Pd5P2 [No. 15] by phonons alone in r2SCAN, at 300 K => electron MFP at 300 K (r²SCAN, incl. SOC correction if any) 3.9 nm, ρ_ph(300 K) 76.15 μΩ·cm
Pt3Ag4 [No. 12] by the Boltzmann equation for a metal (on r2SCAN's electron-phonon coupling, with PBEsol's spin-orbit correction) => electron MFP at 300 K (r²SCAN, incl. SOC correction if any) 16.4 nm, resistivity due to phonon scattering at 300 K, calculated with the r2SCAN functional and any correction for spin-orbit interaction 9.04 μΩ·cm, r2SCAN square-wire resistivity ρ (w = 8 nm, T = 300 K, any SOC correction included) 14.1 μΩ·cm, Drude momentum relaxation time of electrons at 300 K in r2SCAN, with any spin-orbit coupling correction included 22.5 fs, electrical resistivity anisotropy ratio (max/min) 2.07, phonon-limited electrical resistivity at 300 K in the lowest-resistivity direction 6.59 μΩ·cm
ScZr3N4 [Pm-3m] by phonons alone in r2SCAN, at 300 K => electron MFP at 300 K (r²SCAN, incl. SOC correction if any) 6.7 nm, ρ_ph(300 K) 12.72 μΩ·cm
La3V2N6 [No. 139] by phonons alone in r2SCAN, at 300 K => electron MFP at 300 K (r²SCAN, incl. SOC correction if any) 4.9 nm, ρ_ph(300 K) 73.85 μΩ·cm